At the DFT-r2SCAN level, wurtzite AlN with B on 12.5% of the cation sites (stress-free, one quasi-random Al42B6N48 cell) shows an ε⊥^S (static, E ⊥ c) of 8.50 and an ε∥(0) for E ∥ c at fixed strain of 9.86. At the r²SCAN+rVV10 level, wurtzite AlN with La on 8.33% of the cation sites, with the dopants confined to every second basal plane (stress-free, Al44La4N48 cell) shows an ε⊥^S (static, E ⊥ c) of 9.53 and an ε∥(0) for E ∥ c at fixed strain of 10.53. At the r²SCAN+rVV10 level, wurtzite GaN doped with Ge (12.5% of cation sites), charge-compensated by cation vacancies (4.17% of cation sites) (fully relaxed, single Ga40Ge6N48 SQS) (remark: not checked against measurements) shows an ε⊥^S (static, E ⊥ c) of 9.77 and an ε∥(0) for E ∥ c at fixed strain of 10.78. According to DFT-PBEsol, Er-substituted wurtzite GaN (16.7% cation-site substitution) (fully relaxed, single Ga40Er8N48 SQS) (remark: not checked against measurements) has an ε⊥^S (static, E ⊥ c) of 10.91 and an ε∥(0) for E ∥ c at fixed strain of 12.80. According to r²SCAN+rVV10, Sr-Si co-doped wurtzite AlN with 4.17% Sr and 4.17% Si on the cation sites (fully relaxed, single Al44Sr2Si2N48 SQS) has an ε⊥^S (static, E ⊥ c) of 8.19 and an ε∥(0) for E ∥ c at fixed strain of 10.31. At the DFT-PBEsol level, w-AlN:Sc with Sc at 41.7% of cation sites, located in every other (0001) cation plane (no applied stress or strain, modeled with an Al28Sc20N48 cell) shows an ε⊥^S (static, E ⊥ c) of 10.64 and an ε∥(0) for E ∥ c at fixed strain of 12.94. According to DFT-r2SCAN, wurtzite GaN with Nd on 8.33% of the cation sites (stress-free, one quasi-random Ga44Nd4N48 cell) (remark: not checked against measurements) has an ε⊥^S (static, E ⊥ c) of 10.65 and an ε∥(0) for E ∥ c at fixed strain of 12.02. According to DFT-PBEsol, wz-Al0.75Sc0.25N with O impurities on 6.25% of anion lattice sites, compensated by vacancies on 2.08% of cation lattice sites ((0001) film, εxx = εyy = +3%, single SQS cell (Al35Sc12N45O3)) (remark: not checked against measurements) has an ε⊥^S (static, E ⊥ c) of 9.89 and an ε∥(0) for E ∥ c at fixed strain of 14.35. According to DFT-PBEsol, wurtzite Ga0.75Sc0.25N with compensating vacancies on 4.17% of the cation sites and compensating vacancies on 4.17% of the N sites (stress-free, one quasi-random Ga34Sc12N46 cell) (remark: not checked against measurements) has an ε⊥^S (static, E ⊥ c) of 12.19 and an ε∥(0) for E ∥ c at fixed strain of 14.14. At the r²SCAN+rVV10 level, Mg-Hf co-doped wurtzite AlN with 8.33% Mg and 8.33% Hf on the cation sites ((0001) film, εxx = εyy = -1%, single SQS cell (Al40Mg4Hf4N48)) (remark: not checked against measurements) shows an ε⊥^S (static, E ⊥ c) of 8.19 and an ε∥(0) for E ∥ c at fixed strain of 10.46. According to r²SCAN+rVV10, Ca-substituted wurtzite ZnO (8.33% cation-site substitution) ((0001) film, εxx = εyy = -1%, single SQS cell (Zn44Ca4O48)) (remark: not checked against measurements) has an ε⊥^S (static, E ⊥ c) of 8.41 and an ε∥(0) for E ∥ c at fixed strain of 9.34. According to r²SCAN+rVV10, Sc-substituted wurtzite GaN (16.7% cation-site substitution) ((0001) film, εxx = εyy = +1%, single SQS cell (Ga40Sc8N48)) (remark: not checked against measurements) has an ε⊥^S (static, E ⊥ c) of 10.37 and an ε∥(0) for E ∥ c at fixed strain of 12.07. According to DFT-PBEsol, w-AlN with mutually compensating cation and nitrogen vacancies (2.08% and 2.08% of the respective sublattices) (no applied stress or strain, modeled with an Al47N47 cell) has an ε⊥^S (static, E ⊥ c) of 8.40 and an ε∥(0) for E ∥ c at fixed strain of 10.66. At the DFT-PBEsol level, Zn-W co-doped wurtzite AlN with 12.5% Zn and 4.17% W on the cation sites (fully relaxed, single Al40Zn6W2N48 SQS) shows an ε⊥^S (static, E ⊥ c) of 9.58 and an ε∥(0) for E ∥ c at fixed strain of 12.03. At the DFT-r2SCAN level, Ca-V co-doped wurtzite AlN with 16.7% Ca and 8.33% V on the cation sites (fully relaxed, single Al36Ca8V4N48 SQS) shows an ε⊥^S (static, E ⊥ c) of 10.30 and an ε∥(0) for E ∥ c at fixed strain of 11.79. According to DFT-r2SCAN, Ca-Zr co-doped wurtzite GaN with 8.33% Ca and 8.33% Zr on the cation sites (fully relaxed, single Ga40Ca4Zr4N48 SQS) (remark: not checked against measurements) has an ε⊥^S (static, E ⊥ c) of 10.66 and an ε∥(0) for E ∥ c at fixed strain of 12.73. At the DFT-PBEsol level, Lu-substituted wurtzite AlN (8.33% cation-site substitution) ((0001) film, εxx = εyy = -3%, single SQS cell (Al44Lu4N48)) (remark: not checked against measurements) shows an ε⊥^S (static, E ⊥ c) of 8.36 and an ε∥(0) for E ∥ c at fixed strain of 9.83. According to r²SCAN+rVV10, Sc-substituted wurtzite AlN (29.2% cation-site substitution) (fully relaxed, single Al34Sc14N48 SQS) has an ε⊥^S (static, E ⊥ c) of 9.24 and an ε∥(0) for E ∥ c at fixed strain of 12.30. At the DFT (LDA) level, B-Gd co-doped wurtzite AlN with 4.17% B and 4.17% Gd on the cation sites (fully relaxed, single Al44B2Gd2N48 SQS) shows an ε⊥^S (static, E ⊥ c) of 8.79 and an ε∥(0) for E ∥ c at fixed strain of 10.16. At the DFT-PBEsol level, Gd-substituted wurtzite Al0.75Sc0.25N (4.17% cation-site substitution) (fully relaxed, single Al34Sc12Gd2N48 SQS) shows an ε⊥^S (static, E ⊥ c) of 10.01 and an ε∥(0) for E ∥ c at fixed strain of 13.35. According to DFT-HSE06, Be-Hf co-doped wurtzite AlN with 4.17% Be and 4.17% Hf on the cation sites (fully relaxed, single Al44Be2Hf2N48 SQS) has an ε⊥^S (static, E ⊥ c) of 8.16 and an ε∥(0) for E ∥ c at fixed strain of 9.85. According to r²SCAN+rVV10, Zn-Ti co-doped wurtzite AlN with 16.7% Zn and 16.7% Ti on the cation sites ((0001) film, εxx = εyy = -1%, single SQS cell (Al32Zn8Ti8N48)) (remark: not checked against measurements) has an ε⊥^S (static, E ⊥ c) of 9.74 and an ε∥(0) for E ∥ c at fixed strain of 11.84. At the DFT (LDA) level, Lu-substituted wurtzite AlN (41.7% cation-site substitution) (fully relaxed, single Al28Lu20N48 SQS) shows an ε⊥^S (static, E ⊥ c) of 9.93 and an ε∥(0) for E ∥ c at fixed strain of 13.07. At the DFT-PBEsol level, wurtzite AlN doped with Zr (6.25% of cation sites), charge-compensated by cation vacancies (2.08% of cation sites) ((0001) film, εxx = εyy = +1%, single SQS cell (Al44Zr3N48)) (remark: not checked against measurements) shows an ε⊥^S (static, E ⊥ c) of 9.04 and an ε∥(0) for E ∥ c at fixed strain of 12.78.